First-principles data

We ran ωB97M-V/C-PCM//B3LYP-D4 on the aqueous-phase attack of the OH⁻ ion that cleaves the Si–N bond of Si(OH)3-NHSiH3 (a cluster representing silicon nitride) (4 further explicit waters, etchant at 1 mol/L, associative path) (remark: this method missed its lab check; the change with temperature is unreliable; ωB97M-V's Si-N barriers are far below those from measured etch rates) and found that its log10 of the Eyring rate constant per bond (s⁻¹) at 80 °C and 1 M etchant is 3.5.
When a Zn atom (bonded to 4 O; 3.85 Å from the defect) at an O vacancy (charge +2; the missing O was bonded to 2 Ga and 1 Zn; nearest metals Zn at 1.5 Å, Ga at 2.1 Å, Ga at 2.9 Å, Zn at 3.1 Å and Ga at 3.3 Å) in gallium zinc oxide (amorphous, 1 Ga per 1 Zn) is calculated with r2SCAN (remark: such values missed their lab check; a learned potential made the glass; includes a lasting rearrangement of the glass), the ⁶⁷Zn C_Q is -28.3 MHz and the electric-field-gradient (EFG) asymmetry η is 0.46.
When Sc on Hf's site next to Ta on Hf's site in HfO2 (space group Pca21) (charge -1, spin 1/2, about C1 symmetry, nucleus: Hf with 7 O at 2.03 to 2.26 Å, 3.41 Å from the atom with the most spin) is calculated with HSE06 (remark: hardly checked against measurements for such a metal; the electron may be partly the host's own; the isotropic part lacks core polarization), the A_iso(¹⁷⁷Hf) is 7.00 MHz and the ¹⁷⁷Hf dipolar HFC A_dip (A∥ = A_iso + 2A_dip) is -0.29 MHz.
When a Zn atom (bonded to 4 O; 3.86 Å from the defect) at an O vacancy (charge +2; the missing O was bonded to 2 In and 2 Zn; nearest metals Zn at 2.2 Å, In at 2.2 Å, Zn at 2.6 Å, In at 2.6 Å and Ga at 3.3 Å) in amorphous In-Ga-Zn-O (In:Ga:Zn = 5:1:6) is calculated with r2SCAN (remark: such values missed their lab check; a learned potential made the glass), the ⁶⁷Zn C_Q is 15.4 MHz and the electric-field-gradient (EFG) asymmetry η is 0.78.
When the first transition state in the aqueous oxidation of the Si-Si bond of SiH2-Si on an edge of a ten-atom cage cut from silicon and capped with H, as on a (100) face (a cluster model of silicon) by peracetic acid with HF (3 further explicit waters, etchant at 1 mol/L, its parts already together, multistep oxidation; at this point: Si-O forms) is calculated with ωB97M-V/SMD//B3LYP-D4, the WBI of the Si–Si bond to the leaving group is 0.97, the IAO atomic charge at the Si centre is 0.36 e, the net atomic charge of the leaving Si from IAO population analysis is 0.03 e and the Si-O WBO (bond being formed) is 0.13.
When a pair made of arsenic-site oxygen and an arsenic antisite on the gallium site in zinc blende GaAs (space group F-43m, No. 216) (charge 0, spin 1/2, about C3v symmetry, nucleus: As with 3 As at 2.49 Å, part of the defect and with the most spin) is calculated with DD-PBE0 on HSE06 geometries (remark: this charge is never the stable one; the cell is far too small for this state), the ⁷⁵As nuclear quadrupole coupling constant is -124 MHz and the Voronoi atomic spin population ρ is 0.065 electrons.
We ran LDA on an α-In2Se3-type monolayer of AlGaSe2Te with Se-Al-Te-Ga-Se stacking from the bottom (the polar form is the one with its fourfold metal below, in a form with sixfold metals and the middle anion centred (AbCaB), on its own relaxed lattice) (remark: not checked against measurements; rough, as the gap is nearly or fully closed; the gap closes away from the polar form, so it's sensitive to the k-mesh; the polar form is unstable) and found that its energy measured from that of the polar configuration is -252.33 meV per 5-atom cell.
We ran r2SCAN+rVV10//rev-vdW-DF2 on Rh(hfac)(CO)2 adsorbed on Rh(211) precovered with 5.6 NH per nm² (1.78 nm² cell, hfac: hexafluoroacetylacetonate) (remark: the same calculation in rev-vdW-DF2 missed its lab check on clean surfaces; the slab's lower magnetic state isn't used; it binds differently on the clean surface) and found that its ΔE_ads relative to the clean surface (positive = weaker adsorption) is 1.32 eV.
We ran transition-state theory with Eckart tunneling on ωB97M-V//ωB97X-D3(BJ) on the gas-phase protolysis TaH3Cp2 + CH3SH → TaH2(CH3S)Cp2 + H2 (remark: this method missed its lab check on rates) and found that its log10 k_HPL at 100 °C (k in cm³/molecule/s) is -33.0, its log10 k_HPL at 200 °C (k in cm³/molecule/s) is -29.0, its log10 k_HPL at 300 °C (k in cm³/molecule/s) is -26.4 and its log10 k_HPL at 400 °C (k in cm³/molecule/s) is -24.6.
We ran r2SCAN on r2SCAN+rVV10 geometries on a Co atom (bonded to 4 C and Co, and to 2 Al of the surface) of intact adsorbed dicobalt hexacarbonyl tert-butylacetylene on bare RuAl(110) (coverage 1.00 per nm²) (remark: partly dissociated, with a bond stretched by over 18%; at best metastable, as a reacted form is lower) and found that its ground-state Bader charge of Co is 0.30 e, its Co Bader charge (core-hole state, incl. hole charge) is 0.24 e and its ΔN_Bader of the adsorbate (core-hole state minus ground state, overestimates charge transfer) is 0.94.
When Hf on Ta's site in TaN (space group P-62m) (the lowest of the inequivalent sites, rich limits set by the pure elements or spontaneous vacancies, ignoring other compounds) is calculated with PBEsol on r2SCAN geometries (remark: not checked against measurements; may not be converged with the cell's size), the dissolution energy of Hf from bulk Hf (Ta-rich) is -1.39 eV and the dissolution energy of Hf from bulk Hf (N-rich) is -4.08 eV.
We ran rev-vdW-DF2 on an ordered monolayer of the phosphonic acid C7H9O3P (R-PO(OH)2 → RPO3H* + H*, R = benzyl, H* on a surface anion) on pristine (001) facet of monoclinic-phase WO3 (1.84 molecules per nm², 1 per cell) (remark: this kind of calculation missed its lab check; such tilts were far too large; protons moved, so the layer isn't quite the equation's product) and found that its chain tilt with respect to the substrate normal is 87 °.
We ran ωB97M-V/SMD//B3LYP-D4 on Si-N cleavage by aqueous HF/HCl in a Si(CH3)(NH2)2-NHSiH3 cluster representing SiCN (3 further explicit waters, etchant at 1 mol/L, its parts already together, associative path) (remark: this method missed its lab check) and found that its E_elec(RC) rel. to isolated reactants is -117.0 kJ mol⁻¹, its TS1 electronic energy relative to the free reactants (Si-F bond forms) is -107.2 kJ mol⁻¹, its electronic energy of INT1 (adduct) relative to the isolated reactants is -187.7 kJ mol⁻¹, its electronic energy ΔE of the second TS (transfer of 2 H) measured from the separated reactants is -135.8 kJ mol⁻¹, its INT2 (adduct) electronic energy relative to infinitely separated reactants is -136.0 kJ mol⁻¹ and its electronic energy of the third saddle point (H transfer) relative to the separated-reactant limit is -133.6 kJ mol⁻¹.
When the oxygen vacancy with added NH near the interface of orthorhombic Hf0.5Zr0.5O2(100) on amorphous SiO2 (0.3 Å into the orthorhombic Hf0.5Zr0.5O2 from interface 1) is calculated with r2SCAN (remark: one site in one model; a metastable level in HSE06; the passivant doesn't stay bonded at the defect; the defect moves or rebonds away from this site; includes a wider rearrangement of the stack; its depth differs with its charge; the same calculation in HSE06 missed its lab check), the (+4/+3) charge transition level above the VBM of orthorhombic Hf0.5Zr0.5O2 is 1.23 eV.
We ran r2SCAN ΔSCF on r2SCAN+rVV10 geometries on a surface Si atom (bonded to Cl, Ge and Si, and to O of the adsorbate; 2.3 Å below the adsorbate-free surface's top heavy atom) beside intact adsorbed O2 on Si0.5Ge0.5(100)-2×1 with 1 ML of Cl (one on every dimer atom) (coverage 0.82 per nm²) (remark: one random arrangement of the alloy; at best metastable, as a reacted form is lower; a bond of the surface opens) and found that its BE(Si 2p3/2) relative to E_vac of the surface prior to adsorption (single-line experimental calibration) is 106.94 eV, its Si 2p3/2 binding energy shift relative to the substrate peak is 1.63 eV, its Si 2p3/2 BE shift from the substrate line (initial-state part only) is 1.13 eV and its Si 2p3/2 XPS shift due to final-state effects, measured from the substrate's own peak is 0.50 eV.
We ran harmonic transition-state theory on optB88-vdW//rev-vdW-DF2 on the reaction TiCpCl3* → TiCl3* + (Cp)* on Al-terminated γ-TiAl(110) precovered with 7.3 Cl per nm² (1.37 nm² cell) (remark: the same calculation in rev-vdW-DF2 missed its lab check on clean surfaces' barriers; the surface itself rearranges; the program warned about an electronic state; counts from the reactant's rearranged layer; the search may have missed a lower arrangement of the layer; may include a further rebuilding of the surface; the layer is metastable; a lower path may have been missed; only an estimate, as no saddle converged; may be too fast, as any rise to the separated fragments isn't counted) and found that its log10(sr) at 300 °C, with sr the reactive sticking coefficient without blocking by the layer is -15.8.
We ran HSE06 ΔSCF on r2SCAN+rVV10 geometries on a Se atom (in C5H14OSbSeSi; bonded to Si and Sb) of the adsorbed product of the step O-Sb(OEt)2* + Se(SiMe3)2 → O-Sb(OEt)(Se(SiMe3))* + SiMe3(OEt) (earlier: Sb(OEt)3 binds at O-H and loses OEt as EtOH) on α-cristobalite SiO2(101) with 4.9 Q³ silanols/nm² (coverage 0.61 per nm²) (remark: not checked against measurements; the product may have lower forms; less sure, as electrons probably drifted into a level that the hole pulls down) and found that its core-level Se 3d5/2 binding-energy shift (relative to Se bonded to 2 Si in gaseous Se(SiMe3)2) is 0.00 eV.
When Si3Ge (P-4m2) containing 1.5×10²¹ Pb atoms/cm³ in place of 4.17% of the Si atoms (ordered alloy, periodic array of neutral dopants, site beside 2 Si and 2 Ge, at the undoped r2SCAN lattice, site symmetry mm2, no spin-orbit coupling) is calculated with TASK on r2SCAN geometries (remark: not checked against measurements; another form is close in energy, and other methods may prefer it), the energy of the conduction valley at 0.33 of the way from Γ to Z relative to the band edge in the undoped host is 0.254 eV and the shift on doping of the conduction valley located 0.33 of the way from Γ to Z relative to the conduction band minimum is -0.033 eV.
We ran r2SCAN-D4//ωB97X-D3(BJ) on the gas-phase ion-pair formation e⁻ + TeCl(OSiMe3) → TeCl⁻ + OSiMe3⁺ (rearranged) + e⁻ (remark: not checked against measurements) and found that its thermodynamic threshold (T = 0 K) is 6.58 eV.
We ran r2SCAN on polar orthorhombic (Pca21) ZrO2 with Tm on 6.25% of the cation sites and compensating vacancies on 1.56% of the O sites (stress-free, one quasi-random Zr30Tm2O63 cell) (remark: not checked against measurements; 4f levels left out) and found that its computed VBM–CBM gap (counting any defect levels) is 3.80 eV.
We ran DD-PBE0 + transition-state theory with r2SCAN prefactors on F on O's site in amorphous In-Ga oxide (In:Ga = 3:1) (mean over sites) (remark: a learned potential made the glass; not checked against measurements; a lower hop is often missed; one hop doesn't show how mobile it is) and found that its log10 of the lowest-barrier hop rate per second, charge +1, F moving to another site, at 100 °C is -10.5, its log10 of the lowest-barrier hop rate per second, charge +1, F moving to another site, at 250 °C is -3.7 and its log10 of the lowest-barrier hop rate per second, charge +1, F moving to another site, at 400 °C is 0.0.
We ran r2SCAN on Br bound to the Si vacancy in orthorhombic IrSi (space group Pnma, No. 62) (Br next to 6 Ir and 4 Si) and found that its Br vibrational energy ħω (lowest of three modes, frozen host lattice) is 19 meV, its ħω_2 of Br in the frozen host (ω1 ≤ ω2 ≤ ω3) is 20 meV and its highest vibrational mode energy ħω of Br (host atoms fixed) is 23 meV.
We ran ωB97M-V/SMD//B3LYP-D4 on the wet-etch reaction in which HF in water breaks the Si-Si bond of silicon modeled as a Si(SiH3)(OH)2-SiH3 cluster (2 further explicit waters, etchant at 1 mol/L, associative path) (remark: this method missed its lab check) and found that its reactant-complex free energy at 25 °C, referenced to the free reactants is 19.4 kJ mol⁻¹, its G_rel of the 1st TS (Si–F formation with 2-fold H transfer, 25 °C, separated reactants as reference) is 57.9 kJ mol⁻¹, its G_rel of the intermediate (adduct, 25 °C, separated reactants as reference) is 54.6 kJ mol⁻¹, its Gibbs free energy of TS2 (Si–Si cleavage with 2 H transfers) relative to the separated reactants at 25 °C is 78.7 kJ mol⁻¹ and its Gibbs free energy change from the separated reactants to the product complex at 25 °C is -118.6 kJ mol⁻¹.
We ran rev-vdW-DF2 on an ordered monolayer of the phosphonic acid C18H39O3P (R-PO(OH)2 → RPO3H* + H*, R = octadecyl, H* on a surface anion) on pristine (10-10) face of AlN (remark: this kind of calculation missed its lab check; at one density or more, protons moved, so the layer isn't quite the equation's product; at one density or more, the molecules pull a cation off the surface, and may etch it) and found that its molecular areal density of lowest energy per molecule (candidates 2.59, 3.24 and 4.32) is 3.24 molecules/nm².
We ran DD-PBE0 on HSE06 geometries on a pair made of a phosphorus antisite on the indium site and phosphorus-site carbon in zinc blende InP (charge 0, spin 1/2, about Cs symmetry, nucleus: P with 4 In at 2.56 to 2.57 Å, 4.33 Å from the atom with the most spin) (remark: the isotropic part lacks core polarization) and found that its isotropic ³¹P hyperfine coupling constant is 87.6 MHz and its axial hyperfine parameter b of phosphorus-31 (with A∥ = a + 2b) is 7.73 MHz.
We ran r2SCAN + Landauer transport on the MnP-type NiSi (011) twin boundary with Ti in place of Ni (1.51 solute atoms per nm²) (remark: this method missed its lab check on pure metals' clean boundaries; may not be converged) and found that its change in specific resistance relative to the clean grain boundary is 0.080 fΩ m², its ASR (area-specific resistance) is 1.92 fΩ m², its average reflection probability R is 51.9 % and its Landauer conductance per unit cross-sectional area is 0.2706 ×10¹⁵ S/m².
When HCOOH(ads) → CHOH(ads) + O(ads) on Ru(0001) at a CH2CHCH2 precoverage of 2.9 nm⁻² (1.02 nm² cell) is calculated with harmonic transition-state theory on optB88-vdW//rev-vdW-DF2 (remark: the same calculation in rev-vdW-DF2 missed its lab check on clean surfaces' barriers), the log₁₀ of the forward rate constant kf (s⁻¹) at 200 °C is 4.8, the log₁₀ of the forward rate constant kf (s⁻¹) at 300 °C is 6.1 and the log₁₀ of the forward rate constant kf (s⁻¹) at 400 °C is 7.1.
When the removal of one surface atom as GaBr3(g) on GaN(0001) surface with 3/4 ML OH and 1/4 ML H2O atop Ga, after substitution of Br for 5.7 OH per nm² (1.05 nm² cell) is calculated with RPBE//r2SCAN+rVV10 (remark: not checked against measurements; a rebuilt layer, which a real surface needn't reach; an upper bound; the polar slab has an unscreened field; the starting surface has a lower form), the minimum removal energy over the sites sampled, any ligands coming from the surface is 3.76 eV.
We ran PBEsol on Ru50Nb50 in the amorphous state (melt-quenched) (remark: a learned potential made the glass) and found that its typical distance from each Nb atom to its closest Nb neighbor is 2.85 Å, its typical separation between each Nb atom and its closest Ru atom is 2.56 Å and its typical distance from each Ru atom to its closest Ru neighbor is 2.63 Å.
When an ordered monolayer of the carboxylic acid C8H8O2 (R-COOH → RCOO* + ½ H2, R = benzyl) on bare Ta(110) is calculated with rev-vdW-DF2 (remark: not checked against measurements; a small difference, which magnifies errors; at one density or more, a carboxylate has bent over, and binds through its carbon too), the differential reaction energy per molecule from 3.72 to 4.35 molecules/nm² (negative = favorable) is -2.2 eV and the differential reaction energy per molecule from 4.35 to 5.21 molecules/nm² (negative = favorable) is -1.1 eV.
We ran r2SCAN with semicore states on an O atom (bonded to 2 In and 2 Zn at 1.89 to 2.18 Å) in indium zinc oxide (amorphous, 2 In per 1 Zn) (defect-free, quenched sample 5) (remark: such values missed their lab check; a learned potential made the glass; the sign means little, as η is near 1) and found that its ¹⁷O quadrupole coupling C_Q (eQV_zz/h) is 1.80 MHz.
We ran HSE06 on interstitial H near the interface of SiO2 on Si(001) (model 2) (0.1 Å into the Si from interface 1, bonded to 2 Si at charge +1, bonded to 1 Si at charge -1) (remark: one site in one model; its depth differs with its charge) and found that its total spin moment in charge state +1 is 0.00 μB, its distance from the H atom to its nearest bonded neighbor, Si, in the +1 charge state is 1.597 Å and its IAO charge of the H atom, charge state +1 is -0.16 e.